Computed values

## caesium hydrogen sulfate (P1, No. 1)
DD-r2SCANH with spin-orbit coupling results
computed energy band gap: 10.0 eV